ordered Sr₀.₅Ca₀.₅S (space group P4/nmm), evaluated at temperature T = 300 K by r2SCAN+rVV10 -> frequency below which heat is carried (50%) 73 cm-1, frequency below which heat is carried (90%) 146 cm-1
SrIr2P2 (space group P3221), at 600 K by r2SCAN meta-GGA -> lattice thermal conductivity (a) 2.6 W/(m K), lattice thermal conductivity (b) 2.6 W/(m K), lattice thermal conductivity (c) 4.5 W/(m K)